Simulation summary

| Crystal | System | Functional | Remark | Result |
|---|---|---|---|---|
| amorphous Al<sub>2</sub>O<sub>3</sub> with 7.2×10¹⁴ OH/cm² | reaction C2F3O2* + H* → CF3COOH at a full inhibitor layer of CF3COOH (bound by CF3COOH + OH* → C2O2F3* + H2O; 3.6 per nm²), lateral cell area: 1.11 nm² | optB88-vdW//r2SCAN+rVV10 | r2SCAN+rVV10 missed its lab check on layers' densities and losses; one patch of a glass that a learned potential made; the slab has a lower form | activation barrier 0.77 eV; reaction energy (to the adsorbed products) 0.63 eV; reaction energy (to the separated products) 1.61 eV; desorption energy of the gaseous product 0.98 eV |
| hydroxylated α-cristobalite SiO<sub>2</sub>(101) (4.9 OH/nm², single silanols) | etch step (*O)3Ge(OH) + HF(g) → (*O)3GeF + H2O(g) (HF replacing OH; Ge in place of the reacting Si atom), periodic slab with a lateral area of 1.63 nm² | HSE06-D3(BJ)//r2SCAN+rVV10 with a ωB97M-V cluster correction | r2SCAN+rVV10 missed its lab check on barriers | activation barrier (from the adsorbed state) 0.98 eV; transition-state energy (relative to the separated reactants) 0.39 eV; reverse barrier (from the adsorbed products) 1.17 eV |
| chlorine-passivated Si<sub>0.5</sub>Ge<sub>0.5</sub>(100)-2×1 surface with a single Cl bonded to every dimer atom | etch step (*Ge)2(*SiCl)GeCl + HCl(g) → (*Ge)2GeCl2 + *SiHCl (HCl breaking the Ge-Si dimer bond), reacting Ge initially bonded to Cl (2.16 Å), Ge (2.44 Å), Ge (2.45 Å) and Si (2.47 Å), breaking the 2.47 Å bond, cell area 1.22 nm² | HSE06-D3(BJ)//r2SCAN+rVV10 with a ωB97M-V cluster correction | r2SCAN+rVV10 missed its lab check on barriers; one random arrangement of the alloy | activation barrier (from the adsorbed state) 1.94 eV; transition-state energy (relative to the separated reactants) 1.79 eV; reverse barrier 1.76 eV; overall barrier (largest rise from any state to a later one) 1.94 eV |
| β-Si3N4(0001) with 6.0 OH and 6.0 NH per nm², carrying the product of O-H* + MoO2Br2 → O-MoO2Br* + HBr | reaction MoO2Br* + H2 → MoHO2* + HBr, 1.50 nm² cell | optB88-vdW//r2SCAN+rVV10 | not checked against measurements; the reference surface relaxed to a lower form; the slab has a lower form | activation barrier (from the adsorbed state) 1.52 eV; transition-state energy (relative to the separated reactants) 1.42 eV; reaction energy (from the separated reactants to the adsorbed products) 1.20 eV; reaction energy (from the separated reactants to the separated products) 1.54 eV; desorption energy of the gaseous product 0.34 eV |
| H-passivated Si(100)-2×1 with each dimer atom bonded to one H | reaction Si-H* + HfI4 → Si-I* + HfHI3, lateral cell area: 1.18 nm² | optB88-vdW//r2SCAN+rVV10 | r2SCAN+rVV10 missed its lab check on barriers | activation barrier (from the adsorbed state) 1.03 eV; transition-state energy (relative to the separated reactants) 0.39 eV |
| pristine Cu(111) | reaction C5H4N* + H2O → pyridine + OH* at a full inhibitor layer of pyridine (bound by pyridine → C5H4N* + ½ H2; 4.7 per nm²), lateral cell area: 1.48 nm² | RPBE//r2SCAN+rVV10 | r2SCAN+rVV10 missed its lab check on layers' densities and losses; a higher saddle may lie on the way | activation barrier (from the adsorbed state) 1.29 eV; transition-state energy (relative to the separated reactants) 1.41 eV |
| (3 NH<sub>2</sub> + 1 NH<sub>3</sub>) per 4 top Al atoms on AlN(0001) | reaction N-H* + Ru(chd)(CO)3 → N-Ru(CO)3(chd·H)* (with further changes of bonds; Ru(chd)(CO)3 = tricarbonyl(1,3-cyclohexadiene)ruthenium), lateral cell area: 1.00 nm² | HSE06-D3(BJ)//r2SCAN+rVV10 | r2SCAN+rVV10 missed its lab check on barriers; the polar slab has an unscreened field | activation barrier (from the adsorbed state) 2.77 eV; transition-state energy (relative to the separated reactants) 2.14 eV |
| otherwise H-terminated 4H-SiC(000-1) with bilayer steps | reaction SiH3* → SiH2* + H* (decomposition of an adsorbed fragment; the group's H moves to a surface Si atom that is two bonds from its site) at two neighbouring atoms of a step's edge (Si-SiH3 and bare Si), 2.62 nm² slab cell | r2SCAN+rVV10 | this method missed its lab check on barriers | activation barrier 0.51 eV; reverse barrier 0.60 eV |
| amorphous Ta<sub>2</sub>O<sub>5</sub> with 4.7×10¹⁴ OH/cm² | reaction O-H* + Hf(MeCp)2Me(OMe) → O-Hf(MeCp)2Me* + MeOH (Hf(MeCp)2Me(OMe) = methoxo(methyl)bis(methylcyclopentadienyl)hafnium), lateral cell area: 1.27 nm² | rev-vdW-DF2//r2SCAN+rVV10 | r2SCAN+rVV10 missed its lab check on barriers; one patch of a glass that a learned potential made; the adsorbed molecule has a nearly broken bond; the slab has a lower form | activation barrier (from the adsorbed state) 0.69 eV |